First-principles data

orthorhombic Ba1 Ge3 Sr1(001) surface (No. 63), 8.4 Å film; SG4; electron work function 3.02 eV
monoclinic C3 Hf8 N2 (No. 12), S on the C site (S_C) (site 2 of 2), 1 in 6; rev-vdW-DF2; DOS within ~0.4 eV of EF 0.445 states/eV per atom
tetragonal Al4 In1 Sb5(100) surface (No. 119), 8.8 Å film; rev-vdW-DF2; calculated minimum direct band gap 0.979 eV
orthorhombic Ge1 Rh1 Ta1 (No. 62); TASK; calculated band-gap energy 0.00 eV
tetragonal Al2 Pb1 S4 (No. 125); DFT-r2SCAN; ΔEf -1.13 eV atom⁻¹
tetragonal Al8 Au1(100) surface (No. 139), 8.5 Å film; GAM (remark: doubtful); DOS within ~0.2 eV of EF 0.345 states/eV per atom
rhombohedral Nb1 P3 Ta2(10-10) surface (No. 155), 6.6 Å film; r2SCAN+SOC (remark: doubtful: it includes the strain energy of another functional's geometry); surface energy 2.57 J m⁻²
monoclinic Sc1 Si2 (No. 15); DFT-HSE06; DOS within ~0.4 eV of EF 0.320 states/eV per atom
cubic Li2 Na1 Sb1(110) surface (No. 225), 16.7 Å film; DFT-HSE06; average nearest-neighbour interatomic distance 2.867 Å; vertical distance between the film's topmost and bottommost nuclei 14.69 Å; minimum distance between any two atoms 2.755 Å
trigonal Mo1 Ta2 Ti6(11-20) surface (No. 147), 3.9 Å film; DFT-PBEsol; DOS within ~0.2 eV of EF 1.303 states/eV per atom
Cu2GeSeS2 (Cc); SevenNet-0+D3(BJ) (machine-learned potential); isotropic aggregate VS 1.859 km/s; elastic Debye temperature θD 234.6 K
cubic Al1 Co1 Rh2 (No. 225); PBEsol+SOC; DOS within ~0.2 eV of EF 1.223 states/eV per atom; largest single-site spin moment (m_max) 1.948 Bohr magnetons; maximum absolute m_orb over all atomic sites 0.150 Bohr magnetons
zinc-blende ZnS (F-43m), Ir substituting for Zn, 1 in 16; DFT-r2SCAN; net spin magnetization integrated over the cell 3 Bohr magnetons; largest single-site spin moment (m_max) 1.746 Bohr magnetons
orthorhombic Co3 Fe2 Mn2 Ni9 (No. 25), Au on the Ni site (Au_Ni) (site 7 of 9), 5.56% Au; DFT-r2SCAN; DOS within ~0.4 eV of EF 0.538 states/eV per atom; spin polarization near the Fermi level -45.87 %; net spin magnetization integrated over the cell 49.05 Bohr magnetons; largest single-site spin moment (m_max) 3.644 Bohr magnetons
FeIr2 (C2/c), neutral Ir vacancy (next to 4 Fe and 8 Ir), 48-atom cell; DFT-r2SCAN; DOS within ~0.4 eV of EF 0.955 states/eV per atom; spin polarization near the Fermi level 0.32 %; net spin magnetization integrated over the cell 0.656 Bohr magnetons; largest single-site spin moment (m_max) 3.243 Bohr magnetons
tetragonal Se4 V5(101) surface (No. 87), 9.2 Å film; DFT-PBEsol; DOS within ~0.2 eV of EF 0.820 states/eV per atom
Ta3WC3 (R3m), (11-20) surface, 4.6 Å film; DFT-r2SCAN; electron work function 4.02 eV
ZrTi2Fe2Cu (I4mm); N12; ΔEf -0.23 eV atom⁻¹
NbWMo4 (Cmm2), (100) surface, 9.5 Å film; MVS; DOS within ~0.2 eV of EF 0.788 states/eV per atom
hexagonal Ge1 I2 (No. 186), two-dimensional structure, 2 layers; HSEsol; electron effective mass m* 0.22 mₑ
monoclinic Fe1 Sc3 Si3 (No. 12), Hf on the Sc site (Hf_Sc) (10-fold site), 1 in 18; HISS; DOS within ~0.4 eV of EF 0.369 states/eV per atom
orthorhombic Ag1 As2 Li1 Ra1 (No. 22); DFT-r2SCAN; cell volume per atom 23.7 Å3/atom
CsTlO2 (R-3m), (11-20) surface, 7.1 Å film; MVS; ionization potential (IP) 4.30 eV
rhombohedral Cs3 K3 S2 Se3 Te1 (No. 146); SevenNet-0 (machine-learned potential); modulus of rigidity (Hill average) 6.02 GPa; VRH Young's modulus 15.63 GPa; highest Gamma-point phonon wavenumber of the calculated cell 393.1 1/cm; mixing energy relative to CsKTeSe and CsKSSe in the P3m1 structure 0.546 meV/atom; Poisson's ratio (Hill) 0.297; polycrystalline longitudinal elastic wave velocity vl 2.543 km/s